Computed values

Calculations on the (110) surface of thortveitite-type Mg2As2O7 (C2/m) (10.4 Å film) with r2SCAN meta-GGA yield an ionization potential (IP) of 8.04 eV.